Calculated properties

[transition-state theory on rev-vdW-DF2//r²SCAN+rVV10] bare Cu(110) surface, reaction HfCl4 → HfCl3* + Cl* at a full inhibitor layer of (dimethylamino)trimethylsilane (bound by SiMe3(NMe2) → SiC5H14N* + ½ H2; 1.9 per nm²), 1.08 nm² supercell, gas pressure 10 Pa (remark: not checked against measurements; a product has no bond to the surface, and might desorb; from a constrained structure, not a true saddle; the inhibitors move aside, over an unknown barrier; the product can fall back, so it assumes a further step that takes 1 s; with estimated vibrations): log10 of the net rate per site in s⁻¹, ignoring competing reactions (150 °C) = -4.6, log10 of the net rate per site in s⁻¹, ignoring competing reactions (250 °C) = -6.1, log10 of the net rate per site in s⁻¹, ignoring competing reactions (350 °C) = -7.1
[transition-state theory on optB88-vdW//r²SCAN+rVV10] TiN(111) capped by 1 ML O in the next-layer N positions, with one in three O bearing H, reaction O-H* + Hf(OiPr)4 → O-Hf(OiPr)3* + iPrOH (Hf(OiPr)4 = tetraisopropoxohafnium), 1.62 nm² supercell, gas pressure 10 Pa (remark: r2SCAN+rVV10 missed its lab check on sticking probabilities; a lower path may exist): Arrhenius activation energy of the reaction from the adsorbed state (250 °C) = 0.10 eV, log10 of the rate constant of the reaction from the adsorbed state in s⁻¹ (250 °C) = 11.5, log10 of the reaction probability per collision (250 °C) = 0.0
[transition-state theory on r²SCAN+rVV10] methylated a-SiO₂ slab modeling SiOCH, bearing 2.8 Si-CH₃ groups and 1.4 OH groups per nm², reaction Ru(tmm)(CO)3 → Ru(tmm)(CO)2* + CO (Ru(tmm)(CO)3 = tricarbonyl(trimethylenemethane)ruthenium) at a full inhibitor layer of bis(dimethylamino)dimethylsilane (bound by SiMe2(NMe2)2 + H* → SiC4H12N* + C2H7N; 0.7 per nm²), 1.45 nm² supercell, gas pressure 10 Pa (remark: not checked against measurements; a spectator ligand has slipped on or left its metal; from a constrained structure, not a true saddle; one patch of a glass that a learned potential made; the constraint may raise the top; the slab may have a lower form; the true top may be higher; with estimated vibrations): log10 of the rate constant of the reaction from the adsorbed state in s⁻¹ (250 °C) = -10.4
[transition-state theory on rev-vdW-DF2//r²SCAN+rVV10] tungsten (110) surface with an ordered (2×1) oxygen adlayer in three-fold hollows at half-monolayer coverage, bis(ethylcyclopentadienyl)ruthenium adsorbed on a full inhibitor layer of aniline (bound by aniline → C6H6N* + ½ H2; 3.5 per nm²), 1.70 nm² supercell, gas pressure 10 Pa (remark: not checked against measurements; with estimated vibrations): log10 of the equilibrium fractional coverage by the intact molecule, ignoring reactions (250 °C) = -10.9
[ωB97M-V//r²SCAN+rVV10] amorphous HfO₂ film surface with an areal OH density of 6.7/nm², reaction O-[C2H6ClSi]* + HfCl4 → O-HfCl3* + [C2H6ClSi]Cl at a full inhibitor layer of dichlorodimethylsilane (bound by SiMe2Cl2 + H* → SiC2H6Cl* + HCl; 3.3 per nm²), lateral cell area: 1.19 nm² (remark: not checked against measurements; from a constrained structure, not a true saddle; one patch of a glass that a learned potential made): transition-state energy (relative to the separated reactants) = 1.52 eV, activation barrier (from the adsorbed state) = 2.33 eV
[rev-vdW-DF2//r²SCAN+rVV10] wurtzite CoO(0001) with 5.7 bridging OH per nm² (a model of cobalt's native oxide), reaction C4H9S* → C4H8 + SH* at a full inhibitor layer of butanethiol (bound by BuSH + OH* → C4H9S* + H2O; 5.7 per nm²), 1.40 nm² cell (remark: r2SCAN+rVV10 missed its lab check on layers' densities and losses; a structure isn't fully relaxed; this method nearly closes the oxide's gap): reaction energy (to the adsorbed products) = 0.97 eV, reaction energy (to the separated products) = 1.14 eV, desorption energy of the gaseous product = 0.17 eV
[r²SCAN+rVV10] bare Mo(110), reaction MoF6 → MoF4* + F* + F* at a full inhibitor layer of butanethiol (bound by BuSH → C4H9S* + ½ H2; 5.9 per nm²), 1.54 nm² cell (remark: not checked against measurements; the inhibitors move aside, over an unknown barrier): reaction energy (from the separated reactants to the adsorbed products) = -1.82 eV
[HSE06-D3(BJ)//r²SCAN+rVV10] amorphous TiO2 with 4.1 OH per nm², carrying the product of O-H* + Ru(C6H6)(chd) → O-Ru(C6H6)(chd·H)*, reaction Ru(C6H6)(chd·H)* + H2 → RuH(C6H6)* + chd·H2, 1.46 nm² cell (remark: not checked against measurements; a lower path may exist; one patch of a glass that a learned potential made): activation barrier (from the adsorbed state) = 1.08 eV, transition-state energy (relative to the separated reactants) = 0.96 eV
[HSE06-D3(BJ)//r²SCAN+rVV10] amorphous MoO3 with 4.1 OH per nm² (a model of molybdenum's native oxide), carrying the product of Ru(PhEt)(Et-chd) → Ru(PhEt)* + Et-chd, reaction Ru(PhEt)* + H2 → RuH(PhEt)* + H* (with that H on an atom that held the fragment), lateral cell area: 1.46 nm² (remark: not checked against measurements; one patch of a glass that a learned potential made; the precursor's own reaction is doubtful): reaction energy (from the separated reactants to the adsorbed products) = -0.15 eV
[r²SCAN+rVV10] clean amorphous Al₂O₃, tetrakis(dimethylamido)hafnium adsorbed on a full inhibitor layer of aniline (bound by aniline → C6H6N* + H*; 2.7 per nm²), lateral cell area: 1.11 nm² (remark: one patch of a glass that a learned potential made): shortest distance from the molecule's Hf to an inhibitor's H = 3.17 Å, height of the precursor's Hf above the undisturbed layer's top heavy atom = 0.4 Å, net Bader charge of the adsorbed molecule = -0.01 e
[transition-state theory on r²SCAN+rVV10 (no better than guessing on published processes)] Si(110) fully terminated by H, one per topmost Si atom, versus a-SiO₂ bearing 4.1 OH nm⁻², initial uptake of (cyclopentadienyl)tris(dimethylamido)hafnium with no inhibitor, precursor pressure of 10 Pa (remark: this method missed its lab check on sticking probabilities; first steps on ideal surfaces, not a film's selectivity; one patch of a glass that a learned potential made; the slab has a lower form; this approach missed its lab check on selectivity; uptake on H-terminated Si(110) may be too high): log10 of the uptake rate on H-terminated Si(110) over that on SiO2 (150 °C) = -8.5, log10 of the uptake rate on H-terminated Si(110) over that on SiO2 (250 °C) = -8.2, log10 of the uptake rate on H-terminated Si(110) over that on SiO2 (350 °C) = -7.9
[transition-state theory on HSE06-D3(BJ)//r²SCAN+rVV10] hydroxylated wurtzite ZnO(0001), with 5.6 bridging OH per nm², tetrakis(dimethylamido)hafnium adsorbed on a full inhibitor layer of aniline (bound by aniline + OH* → C6H6N* + H2O; 4.9 per nm²), 1.44 nm² cell, gas at 10 Pa (remark: not checked against measurements; the polar slab has an unscreened field; with estimated vibrations): log10 of the equilibrium fractional coverage by the intact molecule, ignoring reactions (250 °C) = -9.3
[transition-state theory on rev-vdW-DF2//r²SCAN+rVV10] bare Pt(111) surface, MoO2Cl2 adsorbed on a full inhibitor layer of acetic acid (bound by AcOH → C2H3O2* + ½ H2; 7.2 per nm²), lateral cell area: 1.67 nm² (remark: not checked against measurements; with estimated vibrations): log10 of the rate constant of molecular desorption in s⁻¹ (250 °C) = 12.9
[r²SCAN+rVV10] bare Ru(0001), reaction HfCp2Me2 → C12H15Hf* + H* (by C-H scission; HfCp2Me2 = bis(cyclopentadienyl)dimethylhafnium) at a full inhibitor layer of bis(dimethylamino)dimethylsilane (bound by SiMe2(NMe2)2 → SiC6H17N2* + ½ H2; 1.9 per nm²), less one molecule per cell,, 1.57 nm² cell (remark: not checked against measurements): transition-state energy (relative to the separated reactants) = -1.02 eV, activation barrier (from the adsorbed state) = 0.50 eV, shift of the transition-state energy by the inhibitor (inhibited less uninhibited surface, each at its best site) = 0.36 eV, reaction energy (from the separated reactants to the adsorbed products) = -1.87 eV
[transition-state theory on ωB97M-V//r²SCAN+rVV10] amorphous Si₃N₄ with 4.3×10¹⁴ cm⁻² NH₂ and 4.3×10¹⁴ cm⁻² NH, reaction [C7H5O2]* + Hf(NMe2)4 → NMe2* + [C7H5O2]Hf(NMe2)3 (Hf(NMe2)4 = tetrakis(dimethylamido)hafnium) at a full inhibitor layer of benzoic acid (bound by PhCOOH + NH2* → C7H5O2* + NH3; 4.3 per nm²), less one molecule per cell,, 1.16 nm² supercell, gas pressure 10 Pa (remark: not checked against measurements; from a constrained structure, not a true saddle; its edge-sharing tetrahedra may be unusually reactive; one patch of a glass that a learned potential made; the final products' energy is unknown; the slab has a lower form; with estimated vibrations): log10 of the net rate per site in s⁻¹, ignoring competing reactions (150 °C) = -45.2, log10 of the net rate per site in s⁻¹, ignoring competing reactions (250 °C) = -37.9, log10 of the net rate per site in s⁻¹, ignoring competing reactions (350 °C) = -32.9
[transition-state theory on HSE06-D3(BJ)//r²SCAN+rVV10] amorphous InGaZnO₄ film surface with an areal OH density of 6.9/nm², reaction Ru(dmbd)(CO)3 → Ru(dmbd)(CO)2* + CO (Ru(dmbd)(CO)3 = tricarbonyl(2,3-dimethylbutadiene)ruthenium), 1.16 nm² supercell, gas pressure 10 Pa (remark: not checked against measurements; one patch of a glass that a learned potential made; the slab has a lower form): Arrhenius activation energy of desorption of the gaseous product (250 °C) = 0.22 eV, log10 of the rate constant of desorption of the gaseous product in s⁻¹ (250 °C) = 12.7